Calculated properties

elementary step Pt(CH3)3* + * → Pt(CH3)2* + CH3* on Pt(111) | RPBE//rev-vdW-DF2 | activation barrier from the adsorbed reactant 0.88 eV
the gas-phase dissociation ZnHBr⁺ → ZnH⁺ + Br | ωB97M-V//ωB97X-D3(BJ) (remark: not checked against measurements) | dissociation energy at 0 K 1.38 eV
bare a-InGaZnO4 surface, intact adsorbed HNMe2, θ = 0.86 nm⁻² | r2SCAN on r2SCAN+rVV10 geometries (remark: one small patch, and a learned potential made the glass) | shift of the vacuum level by the adsorbate (relative to the adsorbate-free surface) -0.94 eV
hydroxylated α-Al2O3(0001) surface with 15.3 bridging OH groups per nm², O atom (bonded to C; accepting 2 H bonds from O) of intact adsorbed CF3COOH, θ = 0.73 nm⁻² | r2SCAN+rVV10 (remark: partly dissociated, with a bond stretched by over 18%) | bond length O-C 1.23 Å | shortest hydrogen-bond length from H to its acceptor (accepted from O) 1.93 Å | height above the adsorbate-free surface's top heavy atom 2.5 Å
SiO2 (amorphous), reaction Si-O + NH3 → Si-NH2 + H-O of one molecule with one Si-O bond, TS, one representative site with initial d(Si–O) = 1.63 Å and ∠Si–O–Si = 126°, attacked Si neighbors 4 O, leaving O neighbors 2 Si | r2SCAN+rVV10 (remark: a learned potential made the glass) | Bader charge of the attacked Si 3.21 e | Bader charge of the leaving O -1.54 e | Bader charge of the molecule's N -1.54 e | Bader charge of the transferred H 0.58 e
adsorbate-free Ir(111), reaction Si2H6 → SiH3* + SiH3* (dissociative adsorption), periodic surface cell, 1.02 nm² | r2SCAN+rVV10 (remark: other bonds change too) | zero-point correction to the reaction energy (from the separated reactants to the product) -0.04 eV
AlCl2F on the Al-terminated (110) surface of Al3Ti | rev-vdW-DF2 | shortest bond from adsorbate Al to surface Ti 2.74 Å | shortest bond from adsorbate Al to surface Al 2.80 Å | shortest bond from adsorbate Cl to surface Al 2.41 Å | shortest bond from adsorbate F to surface Al 1.88 Å | longest Al-Cl bond length within the adsorbate 2.33 Å | Al-F bond length within the adsorbate 1.86 Å
heavily In-doped 4H-SiC (P6_3mc) with 2.78% substitution on the C sublattice (1.3×10²¹ cm⁻³), ordered neutral h-site dopants, 4 Si neighbors, undoped-host lattice (r2SCAN), site sym. 3m, w/o SOC | HSE06 on r2SCAN geometries (remark: not checked against measurements; another form is close in energy, and other methods may prefer it) | calculated mean energy of the second-lowest majority-spin In p level in the gap (above the valence band edge) 1.26 eV | calculated bottom of the second-lowest majority-spin In p level in the gap (above the valence band edge) 1.18 eV | calculated top of the second-lowest majority-spin In p level in the gap (above the valence band edge) 1.28 eV | filling of the second-lowest majority-spin In p level in the gap 100 % | share on In of the second-lowest majority-spin In p level in the gap 31 %
AlCpCl2 adsorbed on Al/Ni-terminated NiAl(110) | rev-vdW-DF2 | shortest bond from adsorbate Al to surface Ni 2.31 Å | shortest bond from adsorbate Al to surface Al 3.02 Å | shortest bond from adsorbate Cl to surface Al 2.50 Å | longest C-C bond length within the adsorbate 1.46 Å | Al-C bond length within the adsorbate 2.04 Å | Al-Cl bond length within the adsorbate 2.30 Å
dissociative electron attachment to gas-phase RhCl(CO) yielding Rh(CO)⁻ + Cl | r2SCAN-D4//ωB97X-D3(BJ) (remark: not checked against measurements; a ground state's spin is unsure) | thermochemical threshold energy at 0 K 2.12 eV
bare tungsten(110), reaction [CH3S]* + HfCp(NMe2)3 → NMe2* + [CH3S]Hf(C5H5)(NMe2)2 (HfCp(NMe2)3 = (cyclopentadienyl)tris(dimethylamido)hafnium) at a full inhibitor layer of methanethiol (bound by MeSH → CH3S* + ½ H2; 8.1 per nm²), 1.48 nm² slab cell, gas phase at 10 Pa | transition-state theory on optB88-vdW//r2SCAN+rVV10 (remark: not checked against measurements; from a constrained structure, not a true saddle; with estimated vibrations) | log10 of the rate constant of the reaction from the adsorbed state in s⁻¹ (250 °C) -44.3
gaseous CFBr, name: bromofluoromethylene | ωB97M-V//ωB97X-D3(BJ) | vertical ionization energy 10.55 eV | adiabatic ionization energy 9.84 eV
neutral Zr atom interacting with a neutral Hg atom in vacuum, vs. E_cm, classical scattering on the repulsive part of V(r), lowest state found | scalar-relativistic PBE0 (remark: not checked against measurements) | momentum-transfer cross section (at 100 eV) 5.42 Å² | momentum-transfer cross section (at 300 eV) 3.48 Å² | momentum-transfer cross section (at 1000 eV) 2.02 Å² | momentum-transfer cross section (at 3000 eV) 1.12 Å²
the gas-phase dissociative ionization e⁻ + Ga(MeCp)Me2 → Ga(MeCp)Me + CH3⁺ + 2 e⁻ | ωB97M-V//ωB97X-D3(BJ) (remark: not checked against measurements) | thermochemical threshold energy at 0 K 12.85 eV
zinc blende aluminium phosphide [No. 216], Ta interstitial, using elemental reference phases for the atomic chemical potentials | rev-vdW-DF2 with HSE06 band edges (remark: a lower state may be missing; not checked against measurements) | formation energy with Fermi level in mid gap 3.53 eV | most stable charge with Fermi level in mid gap 2 e
AlMe3 adsorbed on bare wurtzite ZnO(10-10), adsorbed as the whole molecule, 0.75 per square nanometre | RPBE-D3//r2SCAN+rVV10 (remark: not checked against measurements; at best metastable, as a reacted form is lower in r2SCAN+rVV10) | adsorption energy (against half a free Al2Me6 molecule) -1.90 eV
reaction Mo(PhEt)2* → Mo(PhEt)* + PhEt* on Mo(110) precovered with 9.1 H per nm², 1.75 nm² cell, PhEt: ethylbenzene | harmonic transition-state theory on r2SCAN+rVV10//rev-vdW-DF2 (remark: the same calculation in rev-vdW-DF2 missed its lab check on clean surfaces' barriers; the path may rise further; only an estimate, as no saddle converged; may be too fast, as any rise to the separated fragments isn't counted) | log10 of the forward rate constant in s⁻¹ (200 °C) 1.9 | log10 of the forward rate constant in s⁻¹ (300 °C) 3.7 | log10 of the forward rate constant in s⁻¹ (400 °C) 5.0
amorphous In-Ga-Zn oxide (In:Ga:Zn = 4:2:3), O atom (bonded to 1 Ga and 2 Zn; to 1 Ga and 3 Zn without the defect; 3.33 Å from the defect) at an O vacancy (charge +2; the missing O was bonded to 1 In, 2 Ga and 1 Zn; nearest metals In at 2.2 Å, Ga at 2.2 Å, Ga at 2.4 Å, Zn at 3.1 Å and Ga at 3.2 Å) | LAK on r2SCAN geometries (remark: such values missed their lab check; a learned potential made the glass; the structure isn't a minimum in HSE06) | quadrupole coupling C_Q of ¹⁷O 3.77 MHz
the gas-phase dissociative electron attachment e⁻ + MoO2(NEt2) → MoO(NEt2) + O⁻ | PBE0-D3(BJ)//ωB97X-D3(BJ) (remark: not checked against measurements) | thermochemical threshold energy at 0 K 5.04 eV
HfO2 in the monoclinic P21/c phase with cation-site fractions of 6.25% Y and 3.12% Si and a compensating O-site vacancy fraction of 1.56%, stress-free, Hf29Y2SiO63 SQS supercell, one configuration | HSE06 | mean static permittivity (at fixed strain) 16.9 | lowest principal static permittivity (at fixed strain) 14.6 | middle principal static permittivity (at fixed strain) 16.9 | highest principal static permittivity (at fixed strain) 19.2
*CHCHC(CHC)CHC → *CCHC(CHC)CHC + *H over Ni(111) | RPBE//rev-vdW-DF2 (remark: not checked against measurements) | reaction energy (each species adsorbed separately) 0.06 eV
tin on the gallium site near the interface of a-SiO2 on a-InGaZnO4, a-InGaZnO4 side of interface 1, d = 6.3 Å | HISS (remark: one site in one model; shallow levels aren't counted) | stable charge across the gap of amorphous InGaZnO4 1 e
Σ7 (21-30)[0001] symmetric tilt grain boundary in hcp Re | r2SCAN (remark: not checked against measurements; the work of separation may be too high; may not be converged; the cut leaves faces that lie above the crystal's plain ones) | work of separation 5.44 J/m²
a parallel bilayer of SnS2 in AbC BcA stacking, sites lettered from the bottom, anions in capitals | r2SCAN+rVV10 (remark: not checked against measurements) | valence band maximum relative to the vacuum above (at 0.32 of the way from Γ to M) -7.091 eV | share of the valence band maximum on layer 1 from the bottom 50 % | share of the valence band maximum on layer 2 from the bottom 50 % | conduction band minimum relative to the vacuum above (at M) -5.355 eV | share of the conduction band minimum on layer 1 from the bottom 50 % | share of the conduction band minimum on layer 2 from the bottom 50 %